MnCu3 (I4/mmm) / r2SCAN / bulk modulus K 140 GPa